## Rb4Au2SbBi in Amm2, #38, point defect v_Sb^{0}, 32-atom cell
r2SCAN+D3(BJ) results
remark: doubtful
total spin magnetic moment of the cell: 1 μB

## K4Cu2AsSb in Amm2, #38, point defect C_As, 1 in 4
r²SCAN results
total spin magnetic moment of the cell: 1 μB
highest spin magnetic moment among all atomic sites: 0.292 μB

## Ga4NP2As in P-4m2, #115, point defect Si_As, 1 in 4
HSE06 results
remark: doubtful
total spin magnetic moment of the cell: 1 μB

## Mg5NiO6 in C2/m, #12, point defect H_i^{0}, 36-atom cell
r²SCAN results
total spin magnetic moment of the cell: 5 μB
highest spin magnetic moment among all atomic sites: 1.641 μB